First-principles data

crystal & space group & case & theory & Bader charge of N (mean over 2 atoms 2.9 Å from the defect's centre) [e] & Bader charge of Si (one atom 3.0 Å from the defect's centre) [e] & Bader charge of Si (mean over 2 atoms 3.1 Å from the defect's centre) [e] & Bader charge of Si (mean over 2 atoms 3.2 Å from the defect's centre) [e] \\
\hline
β-silicon nitride & P6$_3$/m & pair made of H in an interstitial position and Ti incorporated on the Si sublattice, charge state -1 & r2SCAN & -2.30 & 3.09 & 3.08 & 3.09 \\